According to HSE06 with spin–orbit coupling, p-type conduction in Sn3Bi2Se6 (R-3m) has a highest power factor over relaxation time (300 K) of 21 ×10¹⁰ W/(m K² s), a highest power factor over relaxation time (600 K) of 38 ×10¹⁰ W/(m K² s) and a highest power factor over relaxation time (900 K) of 47 ×10¹⁰ W/(m K² s).